DFT results

With r²SCAN+rVV10, we obtain for Si4H8N2S2 (C2/c) a mean distance from the Si site to its 2 nearest neighbours of 1.481 Å.
Calculations on Al1 Ba2 P1 Si1 (P2_1/m) with r²SCAN yield a mean distance from the Si site to its 2 nearest neighbours of 2.524 Å.